At the SCAN level, cubic CdZn3O4 in P-43m (remark: doubtful: it includes the strain energy of another functional's geometry) shows a ΔH_mix relative to ZnO (F-43m) and CdO (F-43m) of 21.85 meV atom⁻¹. At the WC level, tetragonal CdZnO2 in P-4m2 (remark: doubtful: it includes the strain energy of another functional's geometry) shows a ΔH_mix relative to ZnO (F-43m) and CdO (F-43m) of 20.25 meV atom⁻¹.